DFT results

[r²SCAN] ordered Cu2Te2.5Se0.5 (space group Pmmn, orthorhombic): bulk modulus = 58 GPa
[r2SCAN+U] Mg19CoO20 (space group P4/mmm): bulk modulus = 168 GPa
[r²SCAN] Ni3Ga4 (space group Ia-3d, cubic): bulk modulus = 155 GPa
[r2SCAN+rVV10] Ag2MgGeTe4 (space group I-42m, tetragonal): bulk modulus = 45 GPa